Computed values

Q: What does r2SCAN+rVV10 give for a Cl atom (in AlCl2; bonded to Al) of the adsorbed product of the step O-H* + AlCl3 → O-AlCl2* + HCl on amorphous HfO2 with 6.7 OH per nm² (coverage 0.84 per nm²) (remark: one small patch, and a learned potential made the glass; the product may have lower forms)?
A: The internuclear distance of the chlorine-aluminum bond is 2.12 Å and the height h above the top non-H atom of the adsorbate-free slab is 1.9 Å.